Computed values

With r2SCAN, we obtain for an In atom (bonded to 5 O; 2.69 Å from the defect) at interstitial H (charge +1; as a hydroxyl; nearest metals In at 2.6 Å, In at 2.7 Å, In at 2.8 Å, Zn at 3.0 Å and In at 3.1 Å) in amorphous indium-zinc oxide (1:1 In:Zn) (remark: not checked against measurements; a learned potential made the glass; without the cell's charged background, about 0.2 eV higher per unit of positive charge; with the core hole its sign may differ) an initial-state contribution to the In 1s binding energy shift from the average over In atoms in the defect-free film of -0.07 eV and an In 1s binding energy shift in the initial-state approximation, relative to the same atom without the defect of 0.17 eV.